Simulation summary

1. rhombohedral BiScS3 (R3c), free carriers (electrons): r²SCAN + SOC (remark: The undoped crystal's own electrons and holes change the coefficient by 10 μV/K or more up to 10¹⁸ per cm³ at 900 K, and the second set's often at heavier doping and lower temperature too. Those values hang on the gap, and on giving electrons and holes the same relaxation time. r2SCAN usually makes a gap too narrow. HSE06 gives these bands a gap of 1.61 eV) Seebeck coefficient S at room temperature and doping concentration 1e+18 cm⁻³ -532 μV/K, Seebeck coefficient S at room temperature and doping concentration 1e+19 cm⁻³ -334 μV/K, Seebeck coefficient S at room temperature and doping concentration 1e+20 cm⁻³ -144 μV/K, Seebeck coefficient S at room temperature and doping concentration 1e+21 cm⁻³ -54 μV/K
2. tetragonal Sm2Ti2O5S2 (I4/mmm): r²SCAN (remark: 4f levels left out) energy above the hull (EAH) 0.0 meV atom⁻¹, crystal density 5.33 g/cc